Computed values

Task: estimate the SevenNet-0 (machine-learned potential) result for TiNi₂Sb (space group P6₃/mmc, #194).
Answer: K0 144 GPa

Q: What does r2SCAN meta-GGA give for ZrRh (space group Pm-3m, #221) (at 4 GPa)?
A: The density of states N(E) averaged over approximately EF ± 0.2 eV is 0.876 states/eV per atom and the mean carrier speed at the Fermi energy is 5.915 10⁵ m/s.

Q: What does PET-OMat-S (machine-learned potential) give for RuNiSi₂ (space group P2₁, #4) ((100) plane strained biaxially by -0.8%)?
A: The energy relative to the unstrained structure is 1.501 meV atom⁻¹ and the direction-averaged in-plane stress σip (positive for tension) is -2.569 GPa.

Q: What does GFN1-xTB (tight binding) give for Sn₃Ge₇ (space group R3m, #160)?
A: The K0 is 65 GPa.

Task: estimate the SevenNet-l3i5 (machine-learned potential) result for Mn2V2GeSi (space group P4mm) (remark: not the ground state).
Answer: minimum optical phonon frequency ω_min at the Γ point (imaginary modes negative) 112.6 cm-1

Task: estimate the DFT (PBEsol) result for ZrVN₂ (space group Pmm2, #25).
Answer: net magnetic moment μ 0.0 μB/atom

Task: estimate the RPBE result for SiGe (space group C2/c, #15).
Answer: heat of formation 0.0 eV atom⁻¹

Q: What does GFN1-xTB (tight binding) give for Si₃Ge₅ (space group P-43m, #215) ((001) plane strained biaxially by -1%)?
A: The computed lowest direct band-gap energy E_dir is 0.308 eV.